DFT results

Formula & Case & Functional & Remark & Activation energy Ea from the lowest-energy pre-reaction state at the bond [eV] \\
\hline
Si₂₈B₆P₄O₇₅ model of BPSG with three B and two P for every 14 Si & reaction P-O + H2O → P-OH + H-O of one molecule with one P-O bond, mean from a sample of 3 typical bonds & r2SCAN+rVV10 & barely checked against measurements; the glass is a bond-switching model; probably about 0.2 eV too low, to judge by coupled cluster on molecules; the H passes by way of another atom; includes the molecule's move from another atom, where it may react more easily; at some sites a higher saddle may lie on the way & 1.86 \\